Simulation summary

carbonyl sulphide (R3m), at 3 GPa; HSE06+D3; calculated smallest direct gap: 5.856 eV
La2NiCdO6 (R-3), R-3 order with 50% unlike pairs; PBE0; calculated band gap: 3.40 eV
Fe5Ge7 (I4mm); MS-PBEl; density of states within about 0.4 eV of the Fermi level: 0.471 states/eV per atom; spin polarisation near the Fermi level: -42.99 %; largest spin moment on one atom: 1.826 μB
TiMnIrGe (F-43m); r2SCAN; electron effective mass: 0.55 m_e